Q: What does DFT (PBEsol) give for SnSeN$_{2}$S (I$\bar{4}$m2) (+2% uniaxial deformation along [110])?
A: The volume per atom is 15.5 Å^3/atom.

Q: What does PET-MAD-S 1.6 (machine-learned potential) give for LaPbAlTiO$_{6}$ (P4$_{2}$/mmc) ((001) plane strained biaxially by -3%)?
A: The volume per atom is 11.1 Å^3/atom.